Cu2ScZrSi2 (space group P2_1/m, #11) by SG4 (remark: doubtful: it includes the strain energy of another functional's geometry) -> heat of formation -0.75 eV/atom
Ta4Ca3NaN8 (space group R-3m, #166), +0.75% uniaxial strain along [11-20] by PBEsol -> mean atomic volume 11.8 Å^3/atom
CoRhZr2 (space group R-3m, #166) by PBEsol -> mean atomic volume 16.5 Å^3/atom
MnK2CsSe4 (space group I-42m, #121), spins up-up-down by MS1 -> maximum site-projected spin moment 2.053 μ_B, energy relative to the ferromagnetically initialized state -1.829 meV per Mn atom
In2Al3Y3N8 (space group P2/m, #10) by r²SCAN -> hole effective mass (harmonic mean over directions) 0.682 mₑ
CrHfCN (space group I-4m2) by HSE12s -> magnetic moment per atom 0.72 Bohr magnetons per atom
Cu2HgSiO4 (space group Pmn21), -0.75% uniaxial strain along [010] by r²SCAN -> largest Cu–ligand distance in the first coordination shell 2.192 Å, average Poisson strain 0.218 %
NiCuZr4 (space group I422, #97) by PBEsol -> theoretical bandgap energy 0.00 eV
InB3N2As2 (space group Pmm2, #25) by rev-vdW-DF2 (remark: doubtful: the gap is so narrow that the bands may be inverted) -> hole effective mass (harmonic mean over directions) 0.215 mₑ
C16H16N2Te4 (space group P-1) by LDA -> electron effective mass 0.99 mₑ
Ti3Sn (space group Cmcm), +2.25% shear strain between [100] and [010] by HSE06 -> theoretical bandgap energy 0.00 eV
Y2Co2CSn2 (space group C2/m, #12) by SOGGA -> DOS near E_F (about ±0.2 eV) 0.612 states/eV per atom
NiLa2S4 (space group Fmmm, #69) by r²SCAN -> heat of formation -1.91 eV/atom
VTi2ZrC4 (space group C2/m, #12) by LDA -> DOS near E_F (about ±0.2 eV) 0.283 states/eV per atom
MnAg2MgO4 (space group P2/m, #10) by r²SCAN -> hole effective mass (harmonic mean over directions) 0.813 mₑ, maximum site-projected spin moment 2.682 μ_B
C4H9Cl2F3O3PTeSb (space group P2_1/c, #14) by rVV10 -> heat of formation -0.68 eV/atom